| Crystal | System | Theory | Remark | Result |
|---|---|---|---|---|
| amorphous gallium-zinc oxide (2:1 Ga:Zn) | O atom (bonded to 1 Ga and 3 Zn at 1.89 to 2.06 Å), undefected host, quenched structure no. 3 | HSE06 on r2SCAN geometries | such values missed their lab check; a learned potential made the glass | ¹⁷O QCC (C_Q) -1.65 MHz |
| a-InGaZnO (In:Ga:Zn = 1:3:6) | O atom (bonded to 1 Ga and 3 Zn; 3.15 Å from the defect) at interstitial H (charge -1; as H on metal; nearest metals Zn at 1.7 Å, Zn at 1.9 Å, Zn at 2.0 Å, Zn at 3.1 Å and Zn at 3.4 Å) | HSE06 on r2SCAN geometries | such values missed their lab check; a learned potential made the glass; usually not the lowest form at this charge; includes a lasting rearrangement of the glass | ¹⁷O QCC (C_Q) -2.65 MHz |
| amorphous In-Ga-Zn oxide (In:Ga:Zn = 2:1:2) | O atom (of a hydroxyl; neighbours Zn at 2.06 Å (which has 4 O), In at 2.17 Å (6 O), In at 2.36 Å (4 O); H at 0.993 Å; 0.99 Å from the defect) at interstitial H (charge -1; as a hydroxyl; nearest metals In at 2.6 Å, Zn at 2.6 Å, Zn at 2.6 Å, In at 2.7 Å and In at 2.8 Å) | LAK on r2SCAN geometries | such values missed their lab check; a learned potential made the glass; it may ionize in a larger cell; metals trap two of the electrons, and in HSE06 such forms are almost never as stable as charge +1 | ¹⁷O QCC (C_Q) -4.94 MHz; electric-field-gradient (EFG) asymmetry η 0.58 |
| amorphous indium-gallium oxide (2:1 In:Ga) | O atom (bonded to 3 In and 1 Ga; 2.53 Å from the defect) at an O vacancy holding one H (charge -1; as H on metal; the missing O was bonded to 2 In and 1 Ga; nearest metals Ga at 1.9 Å, In at 2.1 Å, In at 2.3 Å, In at 3.2 Å and Ga at 3.3 Å) | HSE06 on r2SCAN geometries | such values missed their lab check; a learned potential made the glass; metals trap two of the electrons, and in HSE06 such forms are almost never as stable as charge +1 | ¹⁷O QCC (C_Q) 2.46 MHz |
| amorphous Ga-Zn oxide (Ga:Zn = 1:2) | O atom (bonded to 1 Ga and 3 Zn; 2.93 Å from the defect) at an O vacancy (charge 0; the missing O was bonded to 4 Zn; nearest metals Zn at 1.7 Å, Zn at 1.8 Å, Zn at 2.0 Å, Zn at 3.1 Å and Zn at 3.3 Å) | HSE06 on r2SCAN geometries | such values missed their lab check; a learned potential made the glass | ¹⁷O QCC (C_Q) 4.26 MHz |
| amorphous gallium-zinc oxide (5:1 Ga:Zn) | O atom (bonded to 3 Ga at 1.84 to 1.98 Å), undefected host, quenched structure no. 5 | r²SCAN | such values missed their lab check; a learned potential made the glass; the sign means little, as η is near 1 | ¹⁷O QCC (C_Q) 4.49 MHz; electric-field-gradient (EFG) asymmetry η 0.90 |
| amorphous gallium-zinc oxide (1:5 Ga:Zn) | O atom (bonded to 1 Ga and 3 Zn; 3.62 Å from the defect) at an O vacancy (charge +2; the missing O was bonded to 2 Ga and 1 Zn; nearest metals Ga at 2.1 Å, Zn at 2.6 Å, Zn at 3.0 Å, Ga at 3.3 Å and Zn at 3.4 Å) | r²SCAN | such values missed their lab check; a learned potential made the glass; the sign means little, as η is near 1 | ¹⁷O QCC (C_Q) -2.96 MHz; electric-field-gradient (EFG) asymmetry η 0.91 |
| a-InGaZnO (In:Ga:Zn = 3:1:1) | O atom (bonded to 4 In; 3.14 Å from the defect) at an O vacancy (charge 0; the missing O was bonded to 1 In and 2 Ga; nearest metals In at 1.5 Å, Ga at 1.6 Å, Ga at 2.4 Å, Zn at 2.7 Å and In at 3.4 Å) | LAK on r2SCAN geometries | such values missed their lab check; a learned potential made the glass | ¹⁷O QCC (C_Q) 1.31 MHz |
| a-InGaZnO (In:Ga:Zn = 2:1:3) | O atom (bonded to 1 Ga and 3 Zn at 1.81 to 2.13 Å), undefected host, quenched structure no. 5 | r²SCAN | such values missed their lab check; a learned potential made the glass | ¹⁷O QCC (C_Q) 4.15 MHz; electric-field-gradient (EFG) asymmetry η 0.87 |
| amorphous In-Ga-Zn oxide (In:Ga:Zn = 4:2:3) | O atom (bonded to 4 In; 2.92 Å from the defect) at an O vacancy (charge +2; the missing O was bonded to 1 In, 1 Ga and 1 Zn; nearest metals In at 2.3 Å, Zn at 2.7 Å, Zn at 2.7 Å, Ga at 3.2 Å and Ga at 3.4 Å) | LAK on r2SCAN geometries | such values missed their lab check; a learned potential made the glass; includes a lasting rearrangement of the glass | ¹⁷O QCC (C_Q) 2.73 MHz |
| amorphous indium-gallium oxide (1:1 In:Ga) | O atom (bonded to 2 In and 1 Ga; 2.38 Å from the defect) at interstitial H (charge -1; as H on metal; nearest metals Ga at 1.7 Å, In at 1.8 Å, Ga at 2.7 Å, In at 3.1 Å and Ga at 3.3 Å) | HSE06 on r2SCAN geometries | such values missed their lab check; a learned potential made the glass; usually not the lowest form at this charge; includes a lasting rearrangement of the glass | ¹⁷O QCC (C_Q) 5.15 MHz |
| amorphous indium-gallium oxide (1:2 In:Ga) | O atom (bonded to 2 In and 1 Ga at 1.80 to 2.20 Å), undefected host, quenched structure no. 7 | r²SCAN | such values missed their lab check; a learned potential made the glass | ¹⁷O QCC (C_Q) 5.39 MHz; electric-field-gradient (EFG) asymmetry η 0.06 |
| a-InGaZnO (In:Ga:Zn = 3:1:2) | O atom (bonded to 3 In; 2.87 Å from the defect) at an O vacancy with one H 3.6 Å away (charge -1; as H on metal; the missing O was bonded to 3 In and 1 Ga; the metals nearest to the vacant site are Zn at 1.5 Å, Ga at 1.6 Å, In at 2.5 Å, Zn at 2.8 Å and Zn at 3.5 Å) | LAK on r2SCAN geometries | such values missed their lab check; a learned potential made the glass; it may ionize in a larger cell; metals trap two of the electrons, and in HSE06 such forms are almost never as stable as charge +1 | ¹⁷O QCC (C_Q) 3.90 MHz |
| a-InGaZnO (In:Ga:Zn = 5:1:6) | O atom (bonded to 1 In and 3 Zn; 3.45 Å from the defect) at an O vacancy holding one H (charge -1; as H on metal; the missing O was bonded to 2 In and 1 Ga; nearest metals Ga at 1.6 Å, In at 1.7 Å, In at 2.4 Å, Zn at 3.3 Å and Zn at 3.7 Å) | r²SCAN | such values missed their lab check; a learned potential made the glass; it may ionize in a larger cell; metals trap two of the electrons, and in HSE06 such forms are almost never as stable as charge +1 | ¹⁷O QCC (C_Q) -3.21 MHz; electric-field-gradient (EFG) asymmetry η 0.77 |
| amorphous indium-gallium oxide (1:5 In:Ga) | O atom (bonded to 1 In and 3 Ga; to 3 Ga without the defect; 2.55 Å from the defect) at an O vacancy holding two H (charge +2; as one H on metal and a hydroxyl; the missing O was bonded to 1 In and 2 Ga; nearest metals Ga at 1.8 Å, Ga at 1.9 Å, In at 2.3 Å, Ga at 3.1 Å and Ga at 3.3 Å) | HSE06 on r2SCAN geometries | such values missed their lab check; a learned potential made the glass | ¹⁷O QCC (C_Q) 3.68 MHz |
| amorphous indium-gallium oxide (3:1 In:Ga) | O atom (bonded to 4 In; to 3 In without the defect; 2.50 Å from the defect) at an O vacancy holding one H (charge -1; as H on metal; the missing O was bonded to 4 In; nearest metals In at 2.0 Å, In at 2.3 Å, In at 2.3 Å, In at 2.3 Å and In at 3.6 Å) | HSE06 on r2SCAN geometries | such values missed their lab check; a learned potential made the glass; it may ionize in a larger cell; metals trap two of the electrons, and in HSE06 such forms are almost never as stable as charge +1 | ¹⁷O QCC (C_Q) -1.96 MHz |
| In2O3 with an amorphous structure | O atom (bonded to 3 In at 2.10 to 2.23 Å), undefected host, quenched structure no. 7 | HSE06 on r2SCAN geometries | such values missed their lab check; a learned potential made the glass | ¹⁷O QCC (C_Q) 5.49 MHz |
| a-InGaZnO (In:Ga:Zn = 10:1:1) | O atom (bonded to 3 In and 1 Zn at 2.17 to 2.44 Å), undefected host, quenched structure no. 6 | HSE06 on r2SCAN geometries | such values missed their lab check; a learned potential made the glass; the sign means little, as η is near 1 | ¹⁷O QCC (C_Q) -1.56 MHz |
| a-InGaZnO (In:Ga:Zn = 2:3:1) | O atom (bonded to 2 In and 1 Ga; 2.51 Å from the defect) at interstitial H (charge +1; as a hydroxyl; nearest metals Ga at 2.4 Å, Ga at 2.7 Å, Ga at 2.7 Å, Ga at 3.4 Å and In at 3.5 Å) | HSE06 on r2SCAN geometries | such values missed their lab check; a learned potential made the glass | ¹⁷O QCC (C_Q) 6.63 MHz |
| amorphous In-Zn oxide (In:Zn = 1:1) | O atom (bonded to 1 In and 3 Zn; 3.08 Å from the defect) at an O vacancy holding one H (charge -1; as H on metal; the missing O was bonded to 1 In and 2 Zn; nearest metals Zn at 1.8 Å, In at 2.4 Å, Zn at 2.4 Å, In at 3.4 Å and Zn at 3.7 Å) | LAK on r2SCAN geometries | such values missed their lab check; a learned potential made the glass; it may ionize in a larger cell; metals trap two of the electrons, and in HSE06 such forms are almost never as stable as charge +1 | ¹⁷O QCC (C_Q) -2.34 MHz |
| a-InGaZnO (In:Ga:Zn = 1:2:1) | O atom (bonded to 3 In; 3.09 Å from the defect) at an O vacancy holding one H (charge +1; as H on metal; the missing O was bonded to 2 In, 1 Ga and 1 Zn; nearest metals Zn at 2.0 Å, In at 2.2 Å, In at 2.3 Å, Ga at 2.5 Å and In at 3.3 Å) | LAK on r2SCAN geometries | such values missed their lab check; a learned potential made the glass | ¹⁷O QCC (C_Q) 4.80 MHz |
| a-InGaZnO (In:Ga:Zn = 1:1:4) | O atom (bonded to 2 In and 2 Zn; 2.88 Å from the defect) at an O vacancy holding one H (charge +1; as H on metal; the missing O was bonded to 2 In and 2 Zn; nearest metals In at 1.9 Å, Zn at 2.0 Å, Zn at 2.2 Å, In at 3.0 Å and Ga at 3.0 Å) | r²SCAN | such values missed their lab check; a learned potential made the glass | ¹⁷O QCC (C_Q) 2.02 MHz; electric-field-gradient (EFG) asymmetry η 0.66 |
| amorphous In-Ga-Zn oxide (In:Ga:Zn = 1:4:1) | O atom (bonded to 1 In, 2 Ga and 1 Zn at 1.88 to 2.18 Å), defect-free, quenched sample 8 | HSE06 on r2SCAN geometries | such values missed their lab check; a learned potential made the glass | ¹⁷O QCC (C_Q) 1.78 MHz |
| amorphous indium-zinc oxide (1:5 In:Zn) | O atom (bonded to 2 In and 3 Zn; 2.96 Å from the defect) at interstitial H (charge -1; as H on metal; nearest metals In at 1.8 Å, Zn at 2.7 Å, In at 2.8 Å, Zn at 2.9 Å and Zn at 2.9 Å) | r²SCAN | such values missed their lab check; a learned potential made the glass; usually not the lowest form at this charge; includes a lasting rearrangement of the glass | ¹⁷O QCC (C_Q) 1.93 MHz; electric-field-gradient (EFG) asymmetry η 0.27 |
| amorphous indium-zinc oxide (1:3 In:Zn) | O atom (bonded to 1 In and 3 Zn; 3.11 Å from the defect) at an O vacancy holding one H (charge +1; as H on metal; the missing O was bonded to 4 Zn; nearest metals Zn at 1.9 Å, Zn at 2.0 Å, Zn at 2.1 Å, Zn at 2.7 Å and Zn at 3.4 Å) | r²SCAN | such values missed their lab check; a learned potential made the glass | ¹⁷O QCC (C_Q) -3.15 MHz; electric-field-gradient (EFG) asymmetry η 0.43 |
| amorphous In-Zn oxide (In:Zn = 2:1) | O atom (bonded to 3 In and 1 Zn at 1.96 to 2.23 Å), defect-free, quenched sample 5 | HSE06 on r2SCAN geometries | such values missed their lab check; a learned potential made the glass | ¹⁷O QCC (C_Q) 3.04 MHz |
| a-InGaZnO (In:Ga:Zn = 5:1:3) | O atom (bonded to 1 In and 3 Zn at 1.97 to 2.27 Å), undefected host, quenched structure no. 5 | HSE06 on r2SCAN geometries | such values missed their lab check; a learned potential made the glass | ¹⁷O QCC (C_Q) -1.67 MHz |
| a-InGaZnO (In:Ga:Zn = 1:3:2) | O atom (neighbours Ga at 1.87 Å (which has 4 O), Ga at 2.05 Å (3 O), In at 2.23 Å (6 O), In at 2.23 Å (6 O); 3.35 Å from the defect) at an O vacancy holding one H (charge -1; as H on metal; the missing O was bonded to 2 Ga and 1 Zn; nearest metals Ga at 1.6 Å, Zn at 1.7 Å, Ga at 1.9 Å, Ga at 2.9 Å and Zn at 3.4 Å) | LAK on r2SCAN geometries | such values missed their lab check; a learned potential made the glass; it may ionize in a larger cell; metals trap two of the electrons, and in HSE06 such forms are almost never as stable as charge +1 | ¹⁷O QCC (C_Q) -1.95 MHz; electric-field-gradient (EFG) asymmetry η 0.41 |
| Ga2O3 with an amorphous structure | O atom (bonded to 3 Ga; 3.24 Å from the defect) at an O vacancy (charge +2; the missing O was bonded to 3 Ga; nearest metals Ga at 2.4 Å, Ga at 2.7 Å, Ga at 2.8 Å, Ga at 3.0 Å and Ga at 3.0 Å) | r²SCAN | such values missed their lab check; a learned potential made the glass | ¹⁷O QCC (C_Q) 6.63 MHz; electric-field-gradient (EFG) asymmetry η 0.67 |
| amorphous indium-zinc oxide (1:2 In:Zn) | O atom (bonded to 1 In and 3 Zn; 3.22 Å from the defect) at interstitial H (charge -1; as H on metal; nearest metals Zn at 1.6 Å, Zn at 1.7 Å, In at 2.8 Å, Zn at 2.8 Å and Zn at 3.3 Å) | HSE06 on r2SCAN geometries | such values missed their lab check; a learned potential made the glass; usually not the lowest form at this charge | ¹⁷O QCC (C_Q) 2.92 MHz |
| amorphous gallium-zinc oxide (1:1 Ga:Zn) | O atom (bonded to 1 Ga and 3 Zn; 2.75 Å from the defect) at an O vacancy with one H 2.2 Å away (charge -1; as H on metal; the missing O was bonded to 1 Ga and 3 Zn; the metals nearest to the vacant site are Ga at 1.5 Å, Zn at 1.7 Å, Zn at 1.8 Å, Zn at 2.0 Å and Ga at 3.3 Å) | HSE06 on r2SCAN geometries | such values missed their lab check; a learned potential made the glass; metals trap two of the electrons | ¹⁷O QCC (C_Q) 2.23 MHz |
| a-InGaZnO (In:Ga:Zn = 3:2:1) | O atom (bonded to 2 In and 1 Ga at 1.82 to 2.15 Å), undefected host, quenched structure no. 5 | r²SCAN | such values missed their lab check; a learned potential made the glass | ¹⁷O QCC (C_Q) 3.67 MHz; electric-field-gradient (EFG) asymmetry η 0.30 |